First-principles data

[DFT (PBE)] Hg₂Mn₂N (Cmmm, No. 65), on the lattice of Mg2Mn2N: magnetic moment = 0.0 μB/atom
[r2SCAN meta-GGA] InGaNSb (Cm, No. 8): computed bandgap energy = 0.0 eV